Calculated properties

Within HSE06 hybrid DFT, KAuICl (Cm) (remark: doubtful: it includes the strain energy of another functional's geometry) is found to have an energy of mixing ΔE_mix (reference states: KAuCl₂ and KAuI₂, both in space group R3̄m) of 7.807 meV per atom.